Simulation summary

| Formula | Case | Theory | Ru Bader charge (ground state) [e] |
|---|---|---|---|
| La2O3(0001) (hexagonal phase, clean surface) | Ru atom (bonded to 4 O, and to O of the surface) of intact adsorbed RuO4, coverage 0.83 × 10¹⁴ cm⁻² | r²SCAN on r²SCAN+rVV10 geometries | 2.23 |